First-principles data

Y2TeSe in P4mm / optB88-vdW / ΔHf -1.58 eV atom⁻¹
BaAu2P4 in Fddd, +2% biaxial strain in the (010) plane, other dimensions held / HSE06 hybrid DFT / calculated direct band gap 1.065 eV / strain energy per atom 5.498 meV atom⁻¹ / mean in-plane normal stress in the tension-positive convention 1.798 GPa
Ag2Al in Cmmm / r2SCAN+D3(BJ)-ATM / electronic DOS in a window of about ±0.2 eV centered on the Fermi energy 0.239 states/eV per atom
trigonal MgMn2P2 in P-3m1 / r2SCAN meta-GGA (remark: doubtful) / ΔHf -0.47 eV atom⁻¹
tetragonal SnTe4Zn3 in I-42m / DFT-LDA (remark: doubtful: the gap is so narrow that the bands may be crossed or inverted) / calculated energy band gap 0.06 eV
trigonal Al2AsP in P3m1, biaxially strained by -2.4% in the (0001) plane / r2SCANh / calculated direct band gap 3.368 eV / strain energy per atom 15.66 meV atom⁻¹ / mean in-plane normal stress in the tension-positive convention -5.024 GPa
B1 CdS, biaxially strained by -1% in the (001) plane / r2SCAN meta-GGA / crystallographic density Dx 5.967 g cm⁻³ / mean nearest-neighbour distance 2.703 Å / distance from sulfur to the closest atom in its first coordination shell 2.703 Å / longest S–X distance (X = first-shell neighbor) 2.752 Å / relative change in the (001) interplanar spacing 0.814 % [expt.: unstrained CdS (greenockite, P63mc): density 4.8 g/cm³ (specific gravity of mineral)]
monoclinic GeO16Sn3Zn8 in Cm / r2SCAN+D3(BJ) / electron effective mass m* 0.24 m₀